- (2×2)-O_hcp/Ru(0001) at θ_O = 0.25, C atom (bonded to O and 2 C) of intact adsorbed acetone, surface concentration Γ = 0.99 nm⁻²: PBEsol ΔSCF on r2SCAN+rVV10 geometries (remark: not checked against measurements) core-level C 1s binding-energy shift (relative to C bonded to O and 2 C in gaseous acetone, after adding the adsorbate-free surface's work function) -2.50 eV
- amorphous 1:3:2 indium-gallium-zinc oxide, O atom (bonded to 1 In and 2 Ga; 2.65 Å from the defect) at an O vacancy holding two H (charge 0; as two H on metals; the missing O was bonded to 1 In, 1 Ga and 2 Zn; nearest metals Zn at 1.7 Å, Ga at 1.9 Å, Zn at 2.3 Å, In at 2.4 Å and Zn at 3.5 Å): LAK on r2SCAN geometries (remark: such values missed their lab check; a learned potential made the glass) ¹⁷O C_Q 4.93 MHz
- gas-phase ligand exchange Pt(MeCp)(CH3)3 + SiH2Cl2 → Pt(MeCp)(CH3)2Cl + SiH2ClCH3: PW6B95-D3(BJ)//ωB97X-D3(BJ) (remark: not checked against measurements; part of the path wasn't followed, so the barrier may be higher) enthalpy barrier at 298 K with respect to the free reactants on the singlet potential energy surface 147.3 kJ mol⁻¹
- ZrSiO4 (space group I41/amd), Y on Zr's site: r2SCAN with HSE06 band edges (remark: a further charge may be stable; this method missed its lab check) highest thermodynamically stable charge state 0.00 e, q_min (lowest stable charge state) -1 e
- hexagonal Ba3CrN3 (space group P63/m, No. 176), crystal structure from r2SCAN: r2SCAN+SOC (remark: the structure isn't fully relaxed) average carrier speed at the Fermi level 3.23 ×10⁵ m/s
- Si, S_Si-B_Si, charge 0, spin 1/2, about C3v symmetry, nucleus: Si with 4 Si at 2.36 Å, 9.33 Å from the atom with the most spin, mean of 3 alike: r2SCAN on HSE06 geometries (remark: probably depends on the cell's size; rough, as it's sensitive to the k-mesh; the isotropic part lacks core polarization) isotropic part of the ²⁹Si hyperfine tensor -17.5 MHz, anisotropic HF interaction constant b for ²⁹Si (defined by A∥ = a + 2b) -0.20 MHz
- beta-Si3N4, C_Si-Al_Si, charge 0, spin 1/2, about C1 symmetry, nucleus: C with 3 N at 1.35 to 1.41 Å, part of the defect, 2.58 Å from the atom with the most spin: HSE06 ¹³C hyperfine A-tensor eigenvalue closest to zero -0.47 MHz, intermediate-magnitude principal value of the ¹³C hyperfine tensor -0.76 MHz, largest-magnitude principal component of the carbon-13 HFC tensor 1.72 MHz, core-polarization contribution to the ¹³C isotropic hyperfine coupling constant -0.07 MHz
- pristine W(110), reaction [C5H7O2]* + MoO2Cl2 → Cl* + [C5H7O2]MoO2Cl* at a full inhibitor layer of acetylacetone (enol) (bound by Hacac → C5H7O2* + ½ H2; 2.7 per nm²), simulation cell cross-section 1.48 nm²: r2SCAN+rVV10 (remark: an unconfirmed saddle) Mo–O distance between the reacting atoms in the transition state 2.06 Å, Mo–Cl distance between the reacting atoms in the transition state 3.13 Å, Cl–W distance between the reacting atoms in the transition state 2.41 Å
- H-terminated Ge(100)-(2×1) (one H per dimer atom), etch step (*Ge)2(*GeH)GeH + H2(g) → (*Ge)2GeH2 + *GeH2 (H2 breaking the Ge-Ge dimer bond), supercell cross-section 1.28 nm²: r2SCAN+rVV10 change in surface-normal dipole per cell at the TS vs. the pre-reaction surface (outward positive) 0.03 e Å, shift in the cell's outward dipole moment in the adsorbed-product state, referenced to the surface before the step 0.00 e Å
- bixbyite In2O3 (space group Ia-3), Y on In's site, C2-symmetric In site, neutral: r²SCAN off-centre shift of yttrium relative to the lattice site 0.00 Å
- amorphous InZnO_x (In/Zn = 1/3), O atom (bonded to 4 In at 2.18 to 2.25 Å), non-defective cell, melt-quench realization 3: r²SCAN (remark: such values missed their lab check; a learned potential made the glass) ¹⁷O C_Q -2.14 MHz, quadrupole asymmetry parameter η 0.37
- neutral loss of CO on electron ionization of gaseous Ir(CO)(N2) (products: Ir(N2)⁺ + CO + 2 e⁻): PBE0-D3(BJ)//ωB97X-D3(BJ) (remark: not checked against measurements) E_th (thermochemical, 0 K) 11.28 eV
- AlN, B_Al, charge 0, atom: N with 1 B at 1.68 Å and 3 Al at 1.93 to 1.94 Å, 1.7 Å from the defect: r²SCAN N Bader charge q (ground state) -2.32 e, change in N Bader charge relative to the perfect crystal 0.08 e
- zinc blende SiGe (space group F-43m, No. 216), Pd_Si, ordered alloy, lowest-energy configuration for each charge state: HSE06 (remark: the spin is unsure; not checked against measurements) Ω_rel for q = -1 with E_F at the valence-band maximum 0.8 Å3, charge-state -1 relaxation volume, Fermi level pinned to the conduction band edge 3.6 Å3, biaxial strain coefficient of the defect formation energy ((001) plane, tensile positive), lowest value over all orientations, charge state -1, Fermi energy at the valence-band edge -123 meV/%, biaxial strain coefficient of the defect formation energy ((001) plane, tensile positive), highest value over all orientations, charge state -1, Fermi energy at the valence-band edge 53 meV/%, lowest slope of formation energy vs. tensile strain among defect orientations, uniaxial stress along [110], charge -1, Fermi level at the valence band maximum -111 meV/%, max. dE_f/dε over orientations (uniaxial stress ∥ [110], tensile ε > 0, q = -1, E_F = E_VBM) 26 meV/%
- the aqueous reaction H3PO4 + [BF(OH)2(OSiH3)]⁻ → [P(O)(OH)2(OBF(OH)2)]⁻ + SiH3(OH), undissociated molecules at 1 mol/L in pure water, no explicit solvent: PBE0-D3(BJ)/SMD//B3LYP-D4 (remark: checked against only a few measurements) reaction free energy at 25 °C -35.4 kJ mol⁻¹
- anatase TiO2 with 4 Sc for Ti and 2 O vacancies in 8 formula units, lowest arrangement found, stress-free, space group C2/m, the ideal anatase cell's axes a ≤ b, single domain at 0 K and fixed strain: LDA (remark: the same calculation in r2SCAN+rVV10 missed its lab check; the anatase cell is partly reconstructed) average total (electronic + ionic) dielectric constant 15.4, zero-frequency relative permittivity along a 13.2, ε_b(0) 15.9, static relative permittivity along the c axis 17.1